Relaxed structures from a DFT study of an O vacancy near the interface of Hf0.5Zr0.5O2/SiO2 on Si(001)

They can include metastable forms and reference structures, such as a clean host or a free molecule. Learned potentials proposed many of the starting structures, and made any amorphous part.

A periodic cell (H4Hf17O129Si122Zr16), relaxed in r2SCAN:
288
Lattice="10.8885 0 0 0 10.8885 0 1.0861 -0.355 38.0228" pbc="T T T"
O 2.864 2.729 0.141
O 8.33 8.112 0.198
Si 4.04 3.858 0.285
Si 9.47 9.272 0.26
Si 1.6 1.733 0.415
Si 2.016 7.053 0.377
Si 4.118 9.389 0.42
Si 7.213 6.97 0.498
Si 7.52 1.802 0.566
Si 9.194 3.581 0.603
Si 0.254 8.153 1.542
Si 2.839 0.054 1.614
Si 8.495 0.023 1.713
Si 5.685 2.785 1.653
Si 3.04 5.465 1.722
Si 5.647 8.196 1.746
Si 8.323 5.386 1.8
Si 0.114 2.766 1.854
Si 4.285 1.38 2.978
Si 9.801 6.796 3
Si 1.544 9.532 3.002
Si 7.049 9.574 3.05
Si 1.575 4.158 3.074
Si 4.357 6.804 3.132
Si 9.797 1.295 3.195
Si 6.941 4.104 3.162
Si 5.645 0.029 4.388
Si 2.944 2.74 4.381
Si 8.364 2.706 4.446
Si 0.23 5.492 4.445
Si 2.928 8.19 4.391
Si 8.42 8.168 4.374
Si 5.661 5.468 4.539
Si 0.272 10.838 4.497
Si 1.623 1.373 5.795
Si 6.998 1.362 5.79
Si 4.268 4.081 5.809
Si 9.75 4.092 5.782
Si 1.585 6.845 5.791
Si 7.075 6.837 5.811
Si 4.302 9.543 5.77
Si 9.752 9.498 5.803
Si 8.379 -0.004 7.125
Si 0.232 2.729 7.142
Si 5.654 2.73 7.148
Si 2.928 5.472 7.146
Si 5.68 8.191 7.147
Si 2.969 0.019 7.169
Si 8.411 5.45 7.173
Si 0.223 8.159 7.173
Si 4.333 1.379 8.536
Si 9.736 1.36 8.489
Si 1.581 4.114 8.506
Si 7.018 4.082 8.51
Si 4.314 6.808 8.505
Si 1.589 9.528 8.511
Si 7.047 9.545 8.519
Si 9.763 6.806 8.55
Si 11.076 -0.022 9.845
Si 5.713 0.025 9.884
Si 8.367 2.706 9.867
Si 2.976 2.783 9.854
Si 5.67 5.445 9.878
Si 11.116 5.442 9.902
Si 2.971 8.18 9.871
Si 8.388 8.174 9.896
Si 1.583 1.378 11.092
Si 9.703 4.082 11.216
Si 1.605 6.82 11.235
Si 7.012 6.811 11.246
Si 4.374 9.535 11.216
Si 7.048 1.358 11.307
Si 4.341 4.103 11.292
Si 9.727 9.535 11.286
Si 2.987 0.084 12.424
Si 11.082 2.653 12.454
Si 2.987 5.514 12.623
Si 8.36 5.454 12.606
Si 11.131 8.172 12.602
Si 8.352 -0.04 12.718
Si 5.702 2.728 12.683
Si 5.703 8.182 12.651
Si 1.553 4.038 13.73
Si 1.692 9.604 13.773
Si 4.302 1.309 13.954
Si 9.81 1.32 13.954
Si 9.758 6.811 13.96
Si 7.038 4.112 14.07
Si 4.277 6.918 14.066
Si 7.027 9.479 14.181
Si 2.647 2.516 15.088
Si 10.969 5.181 15.1
Si 0.583 0.18 15.194
Si 8.764 2.961 15.229
Si 3.304 8.77 15.247
Si 5.869 5.768 15.338
Si 5.118 10.398 15.266
Si 8.267 7.842 15.49
O 1.59 1.39 15.636
O 9.879 4.081 15.712
O 7.082 6.763 15.796
H 0.881 5.807 16.176
O 3.074 3.336 16.427
O 8.248 2.181 16.573
O 11.23 10.247 16.599
H 5.391 -0.055 16.666
O 5.11 5.433 16.743
O 2.519 8.648 16.715
O 8.94 8.094 16.978
Si 1.316 9.358 17.568
O 6.522 3.592 17.856
Si 7.889 2.743 18.047
Si 2.617 3.378 17.978
O 10.068 5.908 17.997
O 1.095 3.975 18.117
Si 5.337 4.657 18.134
Si 9.82 7.496 18.216
O 11.256 8.241 18.253
O 2.695 1.89 18.58
O 9.244 3.495 18.582
O 3.861 4.195 18.657
Si 10.539 4.51 18.69
O 2 10.252 18.732
O 7.419 1.566 19.025
O 5.971 5.572 19.311
Si 2.083 0.764 19.547
O 9.047 7.706 19.654
O 0.572 1.267 19.895
O 6.641 10.112 20.004
Si 7.521 0.575 20.285
O 10.781 4.801 20.257
O 9.118 0.268 20.423
O 2.941 0.623 20.905
Si 6.34 5.249 20.852
Si 10.38 1.036 21.048
O 7.802 4.694 21.238
Si 9.252 8.008 21.239
Hf 5.983 8.846 21.347
O 5.257 4.182 21.46
O 6.264 6.727 21.524
O 10.397 9.025 21.545
O 7.095 1.23 21.689
O 3.246 5.801 21.701
O 9.997 2.433 21.858
Zr 9.749 4.466 21.858
O 4.11 8.298 21.913
O 7.875 8.56 22.017
O 2.809 3.199 22.21
Si 3.872 4.405 22.235
O 9.451 6.643 22.161
O 1.519 7.694 22.212
O 11.023 0.333 22.361
Si 3.004 7.227 22.411
O 5.395 10.32 22.613
Hf 3.147 1.068 22.82
Zr 0.671 9.277 23.151
Zr 7.588 6.636 23.307
O 2.568 10.004 23.315
Hf 6.57 0.896 23.578
O 4.885 1.989 23.608
O 1.593 1.83 23.781
O 3.832 4.637 23.888
O 8.86 4.881 23.936
O 6.449 5.041 23.86
Hf 10.424 1.612 23.961
O 8.402 2.017 24.026
O 3.337 7.245 24.081
O 5.872 7.644 24.066
Hf 1.843 3.835 24.201
Zr 4.435 9.226 24.167
Zr 10.404 6.072 24.724
O 11.437 7.905 24.724
O 10.609 -0.196 24.781
O 8.664 7.469 24.814
O 6.252 10.182 24.922
Hf 5.032 5.97 25.025
O 3.718 0.356 25.112
Zr 7.511 3.651 25.064
O 10.988 3.105 25.315
O 1.396 5.528 25.343
O 6.57 1.714 25.581
Zr 4.531 2.245 25.803
O 2.682 3.057 25.944
O 5.576 4.062 25.977
Hf 2.127 7.346 26.037
O 3.699 8.777 26.082
O 6.679 6.301 26.375
O 3.73 6.055 26.545
O 9.788 6.01 26.626
O 8.622 9.757 26.572
Zr 6.825 -0.236 26.809
Hf 8.292 7.591 26.822
Hf 10.522 10.457 26.823
O 1.458 0.798 26.912
O 1.263 9.142 26.925
O 7.986 3.767 26.972
Zr 3.022 10.485 26.969
O 9.925 1.481 27.121
Hf 0.911 2.728 27.205
O 4.711 0.895 27.407
O 6.506 8.814 27.622
Zr 6.48 4.938 27.946
O 1.832 6.855 28.067
O 9.946 7.933 28.093
O 7.282 1.147 28.244
O 10.385 3.937 28.258
O 2.228 3.771 28.384
Hf 8.869 2.526 28.461
O 4.886 3.65 28.481
Zr 3.327 5.487 28.542
O 8.022 6.182 28.594
Hf 9.956 5.878 28.803
O 5.187 6.415 28.909
O 2.77 9.696 28.949
O 10.599 10.345 28.925
Zr 11.694 8.527 29.046
Zr 5.601 1.885 29.273
O 0.899 1.875 29.427
O 7.278 3.477 29.477
Hf 5.762 8.34 29.458
O 5.401 10.474 29.722
O 3.715 1.501 29.958
O 11.057 6.943 30.196
Hf 2.342 2.965 30.275
O 9.241 1.887 30.351
O 2.89 5.104 30.442
O 7.365 8.197 30.456
Hf 3.595 10.361 30.595
Zr 10.872 0.497 30.664
O 9.534 4.683 30.802
O 4.408 8.475 30.975
O 0.899 9.372 30.972
O 5.827 2.52 31.329
Zr 7.906 3.262 31.49
O 1.96 0.87 31.684
O 1.034 3.69 31.719
Si 10.563 4.515 32.025
Si 7.699 8.421 32.021
O 3.484 3.373 32.15
O 7.067 4.972 32.159
Hf 11.153 7.873 32.222
O 2.386 7.225 32.339
O 9.162 7.87 32.287
O 9.869 0.122 32.385
O 7.452 9.974 32.377
Si 4.818 2.608 32.607
Zr 2.502 5.188 32.553
O 7.784 1.721 32.728
O 11.211 5.824 32.704
O 3.207 9.848 32.775
O 6.496 7.621 32.862
Si 8.389 0.259 33.015
O 4.263 1.125 32.994
O 4.726 5.965 33.047
Hf 4.051 7.966 33.038
Si 2.748 0.486 33.076
O 9.753 3.606 33.142
Si 6.373 5.968 33.191
O 5.428 3.336 33.934
O 11.194 8.724 34.014
O 1.924 0.786 34.398
O 2.424 5.225 34.516
O 8.232 0.07 34.636
O 7.185 5.85 34.602
Si 9.978 3.449 34.801
O 3.404 7.643 34.901
O 11.504 2.892 35.146
O 8.786 2.516 35.331
O 9.255 7.478 35.331
O 3.478 2.56 35.415
O 9.636 4.921 35.363
Si 10.751 8.154 35.448
Si 1.951 1.965 35.524
Si 5.105 2.817 35.463
Si 2.438 6.483 35.536
Si 7.802 1.256 35.646
O 6.191 1.591 35.614
Si 8.487 6.07 35.561
O 11.818 7 35.832
O 5.436 3.827 36.703
O 10.803 9.244 36.685
O 1.865 1.279 36.992
O 2.877 5.909 36.993
O 8.158 0.799 37.145
O 7.874 6 37.065
H 5.856 9.606 37.234
H 10.767 3.65 37.297
O 4.124 7.898 37.965

A periodic cell (H4Hf17O129Si122Zr16, charge +1, net moment 1 μB), relaxed in r2SCAN:
288
Lattice="10.8885 0 0 0 10.8885 0 1.0861 -0.355 38.0228" pbc="T T T"
O 2.85 2.726 0.127
O 8.316 8.104 0.182
Si 4.034 3.845 0.29
Si 9.462 9.257 0.266
Si 1.597 1.721 0.427
Si 2.006 7.037 0.394
Si 4.098 9.376 0.406
Si 7.209 6.957 0.506
Si 7.517 1.79 0.57
Si 9.186 3.574 0.598
Si 0.243 8.145 1.548
Si 2.833 0.044 1.613
Si 5.678 2.776 1.649
Si 8.491 0.016 1.716
Si 3.038 5.458 1.729
Si 5.634 8.192 1.732
Si 0.105 2.766 1.85
Si 8.32 5.379 1.803
Si 4.272 1.38 2.975
Si 9.786 6.798 3.004
Si 1.53 9.535 3
Si 7.031 9.575 3.041
Si 1.56 4.162 3.071
Si 4.347 6.811 3.13
Si 9.785 1.301 3.194
Si 6.927 4.104 3.157
Si 5.632 0.034 4.381
Si 2.929 2.746 4.374
Si 8.35 2.713 4.441
Si 0.218 5.499 4.444
Si 2.914 8.198 4.386
Si 8.402 8.175 4.367
Si 0.26 -0.041 4.493
Si 5.65 5.476 4.532
Si 1.605 1.387 5.788
Si 6.977 1.376 5.782
Si 4.248 4.097 5.797
Si 9.731 4.106 5.776
Si 1.567 6.861 5.785
Si 7.056 6.851 5.804
Si 9.731 9.513 5.792
Si 4.283 9.557 5.763
Si 8.361 0.015 7.113
Si 0.214 2.747 7.132
Si 5.632 2.75 7.135
Si 2.911 5.49 7.134
Si 5.661 8.21 7.136
Si 2.951 0.038 7.159
Si 8.392 5.47 7.163
Si 11.091 8.18 7.162
Si 4.306 1.408 8.524
Si 9.712 1.385 8.475
Si 1.558 4.139 8.492
Si 6.993 4.107 8.494
Si 4.29 6.834 8.491
Si 9.739 6.835 8.538
Si 1.563 9.557 8.498
Si 7.023 9.572 8.504
Si 11.053 0.012 9.833
Si 8.342 2.735 9.848
Si 2.946 2.812 9.844
Si 5.691 0.059 9.864
Si 5.645 5.474 9.859
Si 11.094 5.471 9.883
Si 2.945 8.211 9.852
Si 8.366 8.21 9.881
Si 1.545 1.418 11.089
Si 9.675 4.115 11.191
Si 6.983 6.849 11.219
Si 1.575 6.857 11.212
Si 4.341 9.58 11.188
Si 7.021 1.393 11.289
Si 4.313 4.138 11.274
Si 9.699 9.579 11.274
Si 2.96 0.127 12.409
Si 11.037 2.695 12.453
Si 8.338 5.496 12.57
Si 2.956 5.554 12.594
Si 5.672 8.231 12.61
Si 11.105 8.214 12.578
Si 8.325 0.01 12.709
Si 5.676 2.766 12.663
Si 1.514 4.093 13.709
Si 1.655 9.652 13.752
Si 4.273 1.359 13.94
Si 9.723 6.857 13.927
Si 9.756 1.381 13.974
Si 7.015 4.163 14.032
Si 4.243 6.976 14.016
Si 6.984 9.525 14.146
Si 2.608 2.571 15.058
Si 10.94 5.247 15.083
Si 0.551 0.236 15.17
Si 8.724 3.05 15.247
Si 3.272 8.815 15.217
Si 5.083 10.442 15.245
Si 5.839 5.826 15.264
Si 8.219 7.888 15.438
O 1.563 1.441 15.618
O 9.853 4.159 15.727
O 7.043 6.807 15.788
H 0.84 5.881 16.165
O 3.008 3.41 16.398
O 8.182 2.363 16.635
O 5.03 5.453 16.637
O 11.208 10.308 16.582
H 5.364 -0.026 16.65
O 2.49 8.684 16.693
O 8.914 8.168 16.918
Si 1.299 9.417 17.534
Si 2.585 3.454 17.949
O 6.561 3.868 18.001
O 10.028 6.019 18.049
Si 7.875 2.933 18.11
Si 5.258 4.824 18.086
O 1.091 4.101 18.158
Si 9.777 7.618 18.175
O 11.223 8.331 18.25
O 2.638 1.967 18.551
O 3.832 4.254 18.628
O 9.277 3.592 18.68
Si 10.553 4.64 18.724
O 1.996 10.307 18.698
O 7.397 1.756 19.084
O 5.688 5.901 19.23
Si 2.058 0.818 19.503
O 8.963 7.912 19.586
O 11.432 1.291 19.884
O 6.531 10.328 20.002
Si 7.464 0.747 20.323
O 10.761 4.928 20.318
O 9.053 0.377 20.484
O 7.629 4.708 20.74
Si 6.194 5.458 20.695
O 2.953 0.683 20.843
Si 10.361 1.117 21.054
Si 9.108 8.125 21.179
Hf 5.846 9.033 21.287
O 5.219 4.349 21.392
O 6.266 6.865 21.492
Zr 9.362 4.5 21.583
O 7.037 1.393 21.735
O 3.116 5.842 21.727
O 10.278 9.033 21.674
O 4.038 8.332 21.759
O 10.038 2.532 21.866
O 9.16 6.674 21.996
O 7.757 8.769 21.973
Si 3.857 4.494 22.208
O 1.465 7.757 22.221
O 11.026 0.375 22.343
O 2.861 3.233 22.264
Si 2.963 7.307 22.39
O 5.243 10.46 22.627
Hf 3.264 1.053 22.747
Zr 11.542 9.318 23.178
Zr 7.495 6.989 23.323
O 2.585 10.055 23.354
Hf 6.587 1.008 23.641
O 9.378 4.646 23.688
O 1.716 1.778 23.793
O 4.827 1.985 23.784
O 3.98 4.712 23.847
O 6.779 5.213 23.833
Hf 10.533 1.611 23.966
O 3.325 7.351 24.047
O 8.53 1.888 24.084
O 5.816 7.725 24.132
Zr 4.408 9.34 24.278
Hf 2.145 3.69 24.376
O 10.698 -0.193 24.791
O 11.395 7.89 24.751
Zr 7.667 3.607 24.926
Zr 10.329 6.061 24.854
O 8.684 7.41 24.897
O 6.335 10.175 24.88
O 1.409 5.513 25.004
Hf 5.123 5.943 25.061
O 3.825 0.256 25.313
O 11.175 3.117 25.306
O 6.682 1.624 25.737
O 5.7 4.064 25.844
O 2.86 3.012 26.026
Hf 2.148 7.322 25.954
Zr 4.754 2.183 26.1
O 3.712 8.677 26.157
O 6.679 6.291 26.435
O 3.688 5.939 26.462
O 8.713 9.656 26.601
O 9.844 5.939 26.698
Hf 10.581 10.44 26.831
Zr 6.902 10.586 26.803
O 1.276 9.086 26.949
O 1.548 0.759 26.97
O 8.018 3.656 26.976
Hf 8.281 7.551 26.966
O 10.011 1.474 27.104
Zr 3.073 10.389 27.079
Hf 0.967 2.666 27.283
O 4.906 0.583 27.529
O 6.574 8.737 27.686
Zr 6.534 4.758 27.866
O 1.809 6.797 27.999
O 5.085 3.168 28.111
O 9.915 7.826 28.229
O 7.442 0.96 28.329
O 10.449 3.885 28.297
O 2.353 3.691 28.394
Hf 8.895 2.459 28.465
Zr 3.266 5.508 28.54
O 8.019 6.064 28.608
Hf 9.958 5.786 28.928
O 5.162 6.264 28.876
O 10.632 10.298 28.924
O 2.81 9.558 29.023
Zr 11.692 8.464 29.077
Zr 5.723 1.628 29.348
O 0.957 1.824 29.425
O 7.295 3.374 29.494
Hf 5.766 8.194 29.493
O 3.762 1.391 29.947
O 5.477 10.357 29.867
O 11.163 6.837 30.224
Hf 2.409 2.882 30.305
O 9.312 1.866 30.37
O 2.968 5.011 30.438
O 7.36 8.039 30.49
Zr 10.898 0.449 30.688
Hf 3.635 10.266 30.659
O 9.554 4.656 30.82
O 4.419 8.351 30.996
O 11.763 9.304 30.99
O 5.832 2.466 31.339
Zr 7.923 3.201 31.512
O 1.991 0.799 31.692
O 1.057 3.636 31.697
Si 10.59 4.451 32.041
Si 7.724 8.316 32.044
O 3.491 3.284 32.181
O 7.083 4.91 32.165
O 9.193 7.761 32.278
Hf 11.185 7.802 32.266
O 9.893 0.073 32.394
O 2.411 7.152 32.366
O 7.504 9.878 32.366
Si 4.839 2.533 32.63
Zr 2.528 5.118 32.582
O 7.783 1.629 32.695
O 11.24 5.748 32.735
O 3.224 9.771 32.788
O 6.516 7.546 32.904
Si 8.406 0.182 33.022
O 4.292 1.038 32.993
Si 2.769 0.416 33.099
O 9.763 3.536 33.132
O 4.741 5.887 33.066
Hf 4.08 7.885 33.083
Si 6.389 5.886 33.219
O 5.45 3.273 33.942
O 11.195 8.685 34.025
O 1.938 0.721 34.409
O 2.442 5.165 34.532
O 8.225 0.01 34.637
O 7.198 5.762 34.62
Si 9.986 3.387 34.805
O 3.415 7.576 34.921
O 11.513 2.832 35.128
O 8.783 2.456 35.303
O 9.26 7.421 35.319
O 3.486 2.504 35.398
O 9.649 4.863 35.353
Si 1.96 1.911 35.532
Si 5.113 2.767 35.48
Si 10.748 8.108 35.463
O 6.193 1.536 35.621
Si 8.502 6.01 35.577
Si 2.437 6.423 35.562
Si 7.803 1.2 35.654
O 11.815 6.945 35.816
O 5.439 3.795 36.697
O 10.809 9.206 36.681
O 1.867 1.241 36.998
O 2.864 5.865 37.019
O 8.173 0.763 37.148
O 7.89 5.955 37.075
H 5.823 9.591 37.211
H 10.75 3.636 37.285
O 4.1 7.884 37.95

A periodic cell (H4Hf17O129Si122Zr16, charge +2), relaxed in HSE06:
288
Lattice="10.8885 0 0 0 10.8885 0 1.0861 -0.355 38.0228" pbc="T T T"
O 2.854 2.71 0.121
O 8.323 8.092 0.186
Si 4.032 3.829 0.301
Si 9.463 9.247 0.286
Si 1.605 1.709 0.433
Si 2.005 7.038 0.411
Si 4.095 9.37 0.427
Si 7.212 6.955 0.519
Si 7.513 1.783 0.594
Si 9.176 3.561 0.624
Si 2.832 0.038 1.631
Si 0.242 8.138 1.568
Si 8.484 0.003 1.728
Si 5.672 2.767 1.667
Si 3.035 5.446 1.733
Si 5.633 8.184 1.745
Si 8.316 5.374 1.817
Si 0.107 2.753 1.853
Si 4.267 1.373 2.991
Si 9.783 6.789 3.017
Si 1.526 9.53 3.015
Si 1.556 4.152 3.077
Si 4.345 6.798 3.136
Si 7.028 9.565 3.054
Si 9.784 1.29 3.198
Si 6.922 4.099 3.167
Si 5.629 0.027 4.391
Si 2.925 2.74 4.383
Si 8.349 2.706 4.442
Si 2.914 8.189 4.391
Si 8.4 8.167 4.377
Si 0.216 5.489 4.45
Si 5.646 5.468 4.543
Si 0.255 10.841 4.504
Si 1.601 1.381 5.795
Si 6.976 1.371 5.785
Si 4.244 4.09 5.805
Si 9.727 4.098 5.779
Si 7.053 6.844 5.811
Si 1.566 6.854 5.787
Si 4.28 9.55 5.768
Si 9.727 9.506 5.8
Si 8.358 0.011 7.115
Si 0.21 2.741 7.135
Si 5.631 2.743 7.137
Si 2.908 5.486 7.137
Si 5.658 8.204 7.14
Si 2.949 0.031 7.161
Si 8.39 5.462 7.166
Si 11.09 8.173 7.164
Si 4.304 1.401 8.525
Si 9.709 1.38 8.476
Si 1.555 4.134 8.491
Si 6.99 4.1 8.495
Si 4.286 6.83 8.493
Si 9.737 6.829 8.537
Si 1.561 9.551 8.498
Si 7.02 9.567 8.503
Si 11.051 0.006 9.83
Si 8.339 2.73 9.848
Si 2.943 2.808 9.84
Si 5.689 0.053 9.863
Si 5.642 5.469 9.855
Si 11.094 5.467 9.88
Si 2.944 8.209 9.853
Si 8.364 8.207 9.876
Si 1.543 1.412 11.083
Si 9.676 4.112 11.185
Si 6.979 6.848 11.21
Si 1.574 6.854 11.21
Si 4.34 9.577 11.189
Si 7.018 1.387 11.286
Si 4.308 4.135 11.267
Si 9.697 9.574 11.268
Si 2.959 0.127 12.405
Si 11.035 2.69 12.443
Si 8.339 5.499 12.553
Si 2.955 5.552 12.59
Si 5.672 8.226 12.607
Si 11.102 8.211 12.572
Si 8.323 0.003 12.702
Si 5.67 2.762 12.65
Si 1.51 4.09 13.698
Si 1.654 9.648 13.746
Si 4.269 1.36 13.935
Si 9.719 6.855 13.919
Si 9.754 1.376 13.963
Si 7.015 4.165 14.002
Si 4.243 6.973 14.014
Si 6.986 9.517 14.139
Si 2.6 2.569 15.051
Si 10.927 5.235 15.067
Si 0.551 0.236 15.158
Si 8.713 3.05 15.219
Si 5.851 5.821 15.247
Si 3.277 8.818 15.204
Si 5.086 10.439 15.227
Si 8.218 7.882 15.439
O 1.559 1.439 15.609
O 9.837 4.153 15.711
O 7.044 6.803 15.787
H 0.812 5.857 16.167
O 2.977 3.408 16.403
H 5.366 -0.036 16.634
O 8.149 2.373 16.609
O 5.064 5.417 16.628
O 11.215 10.316 16.581
O 2.505 8.703 16.694
O 8.909 8.147 16.934
Si 1.306 9.425 17.521
Si 2.572 3.46 17.95
Si 7.863 2.906 18.092
O 6.529 3.813 18.065
Si 5.254 4.802 18.079
O 10.04 6.02 18.096
O 1.079 4.092 18.202
Si 9.792 7.619 18.179
O 11.23 8.34 18.245
O 2.649 1.98 18.573
O 3.815 4.272 18.623
O 9.252 3.586 18.665
Si 10.53 4.621 18.738
O 1.989 10.313 18.708
O 7.431 1.701 19.061
O 5.698 5.877 19.233
Si 2.06 0.824 19.498
O 9.002 7.914 19.617
O 11.442 1.306 19.901
O 6.559 10.265 19.97
Si 7.488 0.685 20.283
O 10.701 4.876 20.352
O 9.078 0.342 20.477
Si 6.179 5.418 20.693
O 7.606 4.666 20.806
O 2.943 0.694 20.857
Si 10.364 1.109 21.049
Si 9.096 8.095 21.206
Hf 5.836 8.963 21.221
O 5.176 4.344 21.397
O 6.242 6.818 21.508
Zr 9.336 4.481 21.629
O 7.05 1.296 21.712
O 3.056 5.843 21.762
O 4.027 8.312 21.751
O 10.203 9.017 21.806
O 10.02 2.511 21.885
O 9.14 6.641 22.027
O 7.717 8.71 21.974
Si 3.831 4.512 22.224
O 1.449 7.812 22.213
O 11.02 0.377 22.349
O 2.842 3.249 22.306
Si 2.931 7.324 22.387
O 5.297 10.362 22.621
Hf 3.234 1.085 22.741
Zr 11.538 9.352 23.195
Zr 7.463 6.965 23.323
O 2.603 10.077 23.363
Hf 6.568 0.887 23.587
O 4.907 1.964 23.695
O 1.671 1.801 23.771
O 9.367 4.648 23.769
Hf 10.494 1.647 23.945
O 3.974 4.721 23.861
O 6.793 5.177 23.89
O 8.44 1.992 24.036
O 3.29 7.38 24.044
O 5.79 7.69 24.146
Zr 4.391 9.325 24.259
Hf 2.112 3.71 24.381
O 10.645 -0.148 24.787
Zr 10.319 6.123 24.837
O 11.388 7.928 24.755
O 8.645 7.415 24.887
O 6.329 10.155 24.911
Zr 7.631 3.605 25.042
O 1.38 5.534 25.004
Hf 5.116 5.933 25.083
O 3.842 0.289 25.303
O 11.174 3.102 25.316
O 6.667 1.68 25.63
O 5.708 4.048 25.854
O 2.877 3.01 25.999
Hf 2.14 7.341 25.953
Zr 4.739 2.168 26.107
O 3.7 8.705 26.138
O 3.678 5.958 26.469
O 6.677 6.273 26.459
O 8.706 9.67 26.613
O 9.837 5.979 26.67
Hf 10.582 10.463 26.83
Zr 6.894 10.57 26.818
O 8.076 3.727 26.933
O 1.277 9.107 26.946
O 1.555 0.765 26.954
Hf 8.288 7.553 26.965
O 10.019 1.493 27.121
Zr 3.067 10.396 27.07
Hf 0.972 2.668 27.296
O 4.919 0.588 27.506
O 6.574 8.748 27.682
Zr 6.522 4.798 27.919
O 1.818 6.831 28
O 5.13 3.154 28.093
O 9.916 7.833 28.229
O 7.434 1.014 28.264
O 10.452 3.909 28.285
O 2.37 3.714 28.377
Hf 8.923 2.472 28.497
Zr 3.244 5.532 28.55
O 8.024 6.069 28.607
Hf 9.969 5.805 28.939
O 5.172 6.243 28.868
O 10.644 10.311 28.917
O 2.81 9.6 29.009
Zr 11.689 8.485 29.075
Zr 5.735 1.636 29.345
O 0.965 1.846 29.417
O 7.323 3.404 29.477
Hf 5.774 8.213 29.504
O 5.493 10.375 29.84
O 3.785 1.417 29.926
O 11.177 6.856 30.205
Hf 2.42 2.905 30.304
O 9.321 1.862 30.357
O 2.956 5.028 30.422
O 7.367 8.068 30.487
Zr 10.92 0.447 30.688
Hf 3.651 10.294 30.651
O 9.581 4.653 30.821
O 4.423 8.377 30.975
O 11.757 9.316 30.975
O 5.86 2.476 31.322
Zr 7.941 3.22 31.528
O 2.004 0.803 31.667
O 1.084 3.645 31.705
Si 10.616 4.456 32.049
Si 7.748 8.329 32.043
O 3.526 3.316 32.145
O 7.093 4.909 32.171
O 9.214 7.766 32.247
Hf 11.204 7.814 32.282
O 9.911 0.092 32.368
O 2.434 7.16 32.365
O 7.535 9.888 32.366
Si 4.857 2.547 32.614
Zr 2.552 5.135 32.596
O 7.814 1.64 32.667
O 11.271 5.759 32.715
O 3.235 9.788 32.765
O 4.295 1.049 32.936
O 6.54 7.554 32.89
Si 8.431 0.196 33.02
Si 2.778 0.43 33.085
O 9.783 3.551 33.134
O 4.763 5.912 33.058
Hf 4.093 7.9 33.099
Si 6.41 5.899 33.224
O 5.454 3.267 33.935
O 11.182 8.697 34.026
O 1.946 0.738 34.385
O 2.469 5.193 34.52
O 8.252 0.03 34.627
O 7.216 5.779 34.617
Si 10.005 3.393 34.82
O 3.433 7.59 34.916
O 11.532 2.837 35.129
O 8.8 2.457 35.286
O 9.273 7.421 35.316
O 3.5 2.492 35.377
O 9.654 4.867 35.352
Si 1.974 1.908 35.536
Si 5.124 2.757 35.482
Si 10.752 8.117 35.475
O 6.212 1.533 35.594
Si 8.512 6.016 35.592
Si 2.454 6.441 35.569
Si 7.822 1.208 35.66
O 11.832 6.957 35.783
O 5.446 3.772 36.702
O 10.818 9.196 36.697
O 1.887 1.228 36.989
O 2.866 5.884 37.019
O 7.896 5.96 37.078
O 8.18 0.784 37.151
H 5.815 9.585 37.229
H 10.712 3.607 37.295
O 4.094 7.885 37.968
